DFT results

Ba2NiNbO6 (P6_3/mmc) / r2SCAN+U / net moment: 0.00 μB/atom